Simulation summary

compound; space group; case; theory; remark; result
B4TeSe3S4; P1; -; HSE06+D3; -; volume per atom 25.6 Å³/atom
Ca2Pd3AuGa4; C222; Sn(Ga) (site 2 of 3), 1 in 12; DFT-HSE06; doubtful: the cells may differ in a second way, such as a distortion that only some of them made, so their differences needn't come from the stated change; average DOS within approximately ±0.4 eV of the Fermi level 0.414 states/eV per atom
Ti2Mo2Ru; I4/mmm; -; DFT-PBEsol; -; E_f -0.43 eV/atom
Ti3CrCuTe8; R3m; -; vdW-DF-C09; -; magnetization M 0.23 μB/atom
In2Ga2As3Sb; Cm; -; DFT-PBEsol; -; E_f -0.15 eV/atom
Hf3TaAl2C2; P3m1; Y(Hf) (site 2 of 3), 1 in 12; MS-PBEl; -; average DOS within approximately ±0.4 eV of the Fermi level 0.345 states/eV per atom
Ca3Mg2Al; P4/mmm; (110) facet, 10.8 Å film; DFT-HSE06; -; average DOS within approximately ±0.2 eV of the Fermi level 0.521 states/eV per atom
Pb4Si4Ge3C5; Imm2; -; DFT-PBEsol; -; average DOS within approximately ±0.4 eV of the Fermi level 0.237 states/eV per atom
Sr2PdAuIn4; Amm2; -; DFT-PBEsol; -; volume per atom 24.4 Å³/atom
ZrTi2Nb6; C2/m; (110) facet, 8.3 Å film; WC; doubtful: it includes the strain energy of another functional's geometry; surface energy per unit area 2.42 J/m2
YCu4Ga6; P-6m2; -; DFT-HSE06; -; average DOS within approximately ±0.4 eV of the Fermi level 0.278 states/eV per atom
Nb5Mo4; P-3m1; -; HSE12; -; calculated electronic band gap 0.00 eV
Ta4AlSi; I422; (100) facet, 6.2 Å film; DFT-PBEsol; -; surface energy per unit area 3.17 J/m2
TaNbAu2; Cmm2; (010) facet, 6.3 Å film; DFT-r2SCAN; -; surface energy per unit area 1.87 J/m2
CsSnSb; C2/m; (110) facet, 8.4 Å film; WC; -; calculated E_g (direct) 0.492 eV
VIr2; I4_1/amd; (101) facet, 3.7 Å film; MACE-MPA-0 (machine-learned potential); -; surface energy per unit area 2.78 J/m2
beta-FeB4O7; -; -; DFT-HSE06; doubtful; calculated largest E_g near the Fermi energy 3.861 eV
Ca6ZnAl; C2/m; neutral Zn interstitial, 32-atom cell, from the pure elements; DFT (LDA); doubtful: it includes the strain energy of another functional's geometry; energy of formation -0.14 eV
AuCu2Sn3; R-3c; neutral V(Cu), 24-atom cell; DFT-r2SCAN; -; average DOS within approximately ±0.4 eV of the Fermi level 0.339 states/eV per atom
FeCo3Ni4; R3m; (11-20) surface, 4.9 Å film; DFT-r2SCAN; -; WF 4.38 eV
Cd7ZnSe5Te3; Pm; neutral Zn-on-Te antisite (site 3 of 3), 32-atom cell; DFT-HSE06; -; "calculated largest E_g near the Fermi energy 0.621 eV; calculated energy gap between occupied and unoccupied states 0.621 eV"
RbPtO6I; P312; (11-20) facet, 5.2 Å film; DFT-r2SCAN; -; ionization potential 6.19 eV
LaAu2GaSn; P4/nmm; (100) facet, 4.5 Å film; DFT-PBEsol; -; WF 3.92 eV
ScPtPd2; P4/mmm; neutral Pd-on-Sc antisite, 32-atom cell, from the pure elements; DFT-HSE06; doubtful: it includes the strain energy of another functional's geometry; energy of formation 4.37 eV
Mg2Cd2SeTe3; R3m; vanadium-for-cadmium substitution (next to 4 Te), 1 in 8; DFT-r2SCAN; -; "unit cell dimension a 4.527 Å; lattice parameter c 44.00 Å; atomic volume change ΔΩ/Ω_0 -0.608 %"
NaAg2Cl3; I4/mmm; -; MS-PBEl; -; volume per atom 22.8 Å³/atom
TiPt2S5Se; P3m1; As(Se), 1 in 4; r2SCAN+D3(BJ); -; "unit cell dimension a 3.531 Å; lattice parameter c 15.81 Å; mean distance between the dopant and its 3 nearest neighbours 2.573 Å; atomic volume change ΔΩ/Ω_0 -2.323 %"
BaCa2MgSi2O8; P-3; Na substituting for Ca, 1 in 6; SOGGA; -; "calculated largest E_g near the Fermi energy 5.060 eV; calculated energy gap between occupied and unoccupied states 0.000 eV"
YbAl2Ge2; -; (0001) slab, about 14 Å thick, with In for the outermost Al; DFT-r2SCAN; -; WF 3.57 eV
YScAg4; Cmmm; -; HISS; -; average DOS within approximately ±0.2 eV of the Fermi level 0.308 states/eV per atom
SrBiBS4; C2/m; -; DFT-HSE06; doubtful: it includes the strain energy of another functional's geometry; E_f -0.97 eV/atom
TiRh3; Pm-3m; Pb(Ti), 1 in 8; r2SCAN+SOC; -; average DOS within approximately ±0.4 eV of the Fermi level 0.819 states/eV per atom